Simulation summary

r²SCAN with spin-orbit coupling predicts that tetragonal CuBe2GaTe4 [I-4] has a spin-orbit split-off energy ΔSO (r2SCAN) of 0.654 eV, a r2SCAN spin splitting at the valence band maximum of 0.000 meV, a r2SCAN spin splitting at the conduction band minimum of 0.000 meV, a r2SCAN Rashba coefficient αR at the CBM of 0.15 eV Å and a proportion of conduction band edge spin polarization along one axis, r2SCAN meta-GGA of 50 %. r²SCAN with spin-orbit coupling predicts that sulvanite Cu3NbTe4 [P-43m] has a spin-orbit split-off energy ΔSO (r2SCAN) of 0.261 eV, a r2SCAN spin splitting at the valence band maximum of 2 meV, a r2SCAN spin splitting at the conduction band minimum of 2 meV, a r2SCAN Rashba coefficient αR at the CBM of 0.11 eV Å and a proportion of conduction band edge spin polarization along one axis, r2SCAN meta-GGA of 50 %.